DFT results

Al5Co3Rh2 (P-6m2, #187) by PET-OMat-S (machine-learned potential) -> polycrystalline shear modulus in the Voigt-Reuss-Hill approximation 33.11 GPa, Hill Young's modulus EH 90.05 GPa, stiffness matrix element C11 198.6 GPa, stiffness matrix element C12 89.11 GPa, stiffness matrix element C13 64.51 GPa, stiffness matrix element C33 147.6 GPa